Computed values

Within GGA-PBEsol, the V_Zn (q = 0) defect in NbPd5Zn (P4/mmm) (pure-element reservoirs, 28-atom supercell) is found to have a formation energy of 2.63 eV.
ordered TiSnS2.5Se1.5 (Cm) was studied in GGA-PBEsol, where its near-Fermi-level density of states (DOS, window half-width ≈ 0.4 eV) equals 0.260 states/eV per atom.
Within B3PW91, MgCd3SeSTe2 (Cm) (remark: doubtful: it includes the strain energy of another functional's geometry) is found to have an excess enthalpy over a mechanical mixture of Cm MgCd3S2Te2 and Cm MgCd3Se2Te2 of 0.267 meV/atom.
a KAg2SbSe4(100) slab (I-42m) (7.0-Å-thick slab) was studied in r²SCAN (remark: doubtful: the cells may differ in a second way, such as a distortion that only some of them made, so their differences needn't come from the stated change), where its calculated minimum direct energy gap equals 1.179 eV.
Within GW (G₀W₀@r2SCAN), Br substituting for Cl (site 2 of 3) in Cs5Nb2S4Cl9 (Immm) (1 in 18) is found to have a calculated largest Eg near the Fermi energy of 3.706 eV and a calculated E_LUMO − E_HOMO of 3.706 eV.
Within GGA-PBEsol, the (100) surface of KPrTe4 (P4/nbm) (10.2 Å film) is found to have a surface energy of 0.45 J/m2.
The V_Ge (q = 0) defect (site 1 of 2) in Ba2CuGe3 (Fmmm) (24-atom simulation cell) was studied in rev-vdW-DF2, where its near-Fermi-level density of states (DOS, window half-width ≈ 0.4 eV) equals 0.447 states/eV per atom.
Within SOGGA, an Ag2AlF5(010) slab (Immm) (14.0-Å-thick slab) is found to have a calculated VBM–CBM gap of 1.20 eV.
Within HSE06, Y substituting for Zr (11-fold site) in Zr4Sn (Imma) (6.25% Y) is found to have a near-Fermi-level density of states (DOS, window half-width ≈ 0.4 eV) of 0.816 states/eV per atom.
Within HISS, the (11-20) surface of Cr4ZnC2P (P-6m2) (5.7 Å film) is found to have a magnetic moment of 1.17 Bohr magnetons per atom.
Within HSE06, a BaSrCrO4(010) slab (P2_1/m) (11.5-Å-thick slab) is found to have an ionisation energy of 4.79 eV.
Zr3Fe2Rh (P4/mmm) was studied in r²SCAN, where its near-Fermi-level density of states (DOS, window half-width ≈ 0.2 eV) equals 0.588 states/eV per atom, its spin polarization around the Fermi energy equals 5.47 % and its highest spin moment of any atom equals 1.657 Bohr magnetons.
Hf4Ir4Co2Ni2AlGa3 (Fmm2) was studied in MACE-MPA-0 (machine-learned potential) (remark: doubtful: it relaxed to a cell whose proportions differ from the given one's by over 8%), where its E_f equals -0.69 eV/atom.
Within HSE06, the V_Y (q = 0) defect in YHfNi (P4/nmm) (24-atom simulation cell) is found to have a near-Fermi-level density of states (DOS, window half-width ≈ 0.4 eV) of 0.736 states/eV per atom.
an AgSn5Sb4(100) slab (I4/mmm) (12.0-Å-thick slab) was studied in r²SCAN (remark: doubtful), where its E_vac − EF equals 4.55 eV.
Within GGA-PBEsol, Co6NiPd (Pmm2) is found to have an average volume per atom of 11.0 Å3/atom.